Calculated properties

At the HSE03 level, N substituting for O (site 1 of 2) in TiO2 in Imma (under +3% of biaxial strain in the (100) plane, 12.5% N) (remark: doubtful) shows a computed maximum gap around the Fermi energy of 1.498 eV. Experimentally, undoped TiO2 (phase not stated) has a band gap of 3.0 eV (298 K). At the GGA-PBEsol level, Hg substituting for In in zinc-blende InP in F-43m (1 in 16) (remark: doubtful: it includes the strain energy of another functional's geometry) shows an energy of substitution of 1.25 eV. At the LDA level, alpha-caesium lead chloride shows a crystal density of 4.379 g cm⁻³, a ⟨dNN⟩ of 2.995 Å, a lattice constant a of 5.532 Å and an average bond length from Cl to its 2 closest atoms of 2.766 Å. In experiments on it, the density is 4.168 g/cm³ (cubic perovskite, 323 K, X-ray density) and a = 5.605 Å (cubic). According to GGA-PBEsol, yttrium monoaluminate(11-20) in R-3c, rhombohedral (7.9 Å film) has an E_surf of 1.44 J m⁻².